DFT results

trigonal hafnium(IV) sulfide (HfS2) (No. 164), 1T polytype, uniaxial tension along [2-1-10], all other stress components relaxed
functional: r²SCAN+rVV10
length of the most stretched Hf–S bond at 0% tensile strain: 2.540 Å
length of the most stretched Hf–S bond at 1% tensile strain: 2.546 Å
length of the most stretched Hf–S bond at 2.5% tensile strain: 2.556 Å
length of the most stretched Hf–S bond at 5% tensile strain: 2.573 Å
length of the most stretched Hf–S bond at 7.5% tensile strain: 2.592 Å
length of the most stretched Hf–S bond at 10% tensile strain: 2.611 Å